Calculated properties

Zr₃₅N₃₆ (101̄0) in No. 187 / r2SCAN / E_surf 1.92 J/m2
Ag₄TeO₅ in No. 15 / r²SCAN+rVV10 / calculated density 7.93 g/cm^3 / signed distance to the hull of all other phases (positive above) -4 meV/atom / cohesive energy of the solid 3.52 eV atom⁻¹
MgCdZn₂S₄ in No. 25 / r2SCAN / calculated density 3.79 g/cm^3 / signed distance to the hull of all other phases (positive above) 25 meV/atom / cohesive energy of the solid 3.28 eV atom⁻¹
LiMgAlP2 in P-4m2 / r2SCAN / magnetization M 0.00 μB per atom
Cs₂Ga₂Te₃S in No. 15 / HSE06 / ΔEf -0.92 eV atom⁻¹
Fe13Ga3 in Amm2, (100) surface / r2SCAN (remark: on the second side of (100), next to Fe) / energy barrier for NH₃ dissociation from the molecularly adsorbed state (r²SCAN) 1.01 eV / r2SCAN E_act for surface dissociation of NH₃ (gas-phase initial state) 0.40 eV / r²SCAN co-adsorption energy of adjacent NH₃ fragments -0.99 eV / DFT-r2SCAN transition-state energy for bond cleavage in NH₃ 0.4 eV
Hf₂TiN₃ in No. 164 / r2SCAN / elastic shear modulus 176 GPa / modulus of elasticity in tension 435 GPa
Sc₁₁Te₁₂Se₆ (001) in No. 12 / r²SCAN+rVV10 / E_surf 0.14 J/m2
Zr₁₅WN₁₆ (011̄1) in No. 164 / r2SCAN / E_surf 1.93 J/m2
Al₂SiS in No. 122 / r2SCAN / calculated density 2.20 g/cm^3 / signed distance to the hull of all other phases (positive above) 78 meV/atom / cohesive energy of the solid 4.14 eV atom⁻¹
Tl₁₂Si₅O₁₆ in No. 197 / r2SCAN / calculated density 6.99 g/cm^3 / signed distance to the hull of all other phases (positive above) 130 meV/atom / cohesive energy of the solid 4.55 eV atom⁻¹
CaSiAs₂ in No. 122 / HSEsol / magnetization M 0.00 μB per atom
AgCuIn2Te4 in I-42m / r²SCAN+rVV10 / magnetization M 0.00 μB per atom
Ca2Tb2Se5 in P-3m1 / r²SCAN+rVV10 / elastic shear modulus 20 GPa / modulus of elasticity in tension 52 GPa
CoSbS3 in Pnma / r2SCAN / elastic shear modulus 35 GPa / modulus of elasticity in tension 84 GPa
Y₄CuTe₄ in No. 215 / r²SCAN+rVV10 / calculated band gap 0.00 eV